crystal  symmetry  functional  result
Ba3Pd4Bi2Sb2  #164  r2SCAN+rVV10  450 nm reflectance 38 %; 550 nm reflectance 42 %; 633 nm reflectance 46 %; 650 nm reflectance 45 %
Sc5Mg2Cu2Ag  #127  r²SCAN  density of states at the Fermi level 0.92 per eV per atom
Pb2Al2Si2O9  #60  r2SCAN shifted to the HSE06 gap  long-wavelength index of refraction 1.93; clamped-ion dielectric permittivity ε(∞) 3.71; real refractive index (589 nm) 1.97; Δn(λ → ∞) 0.003; 589 nm birefringence 0.006; V-number 33
Cs4UO5  #87  HSE06  calculated minimum vertical gap between the valence and conduction bands 3.86 eV; calculated electronic band gap Eg with SOC included 3.58 eV; calculated minimum vertical band gap in the presence of SOC 3.72 eV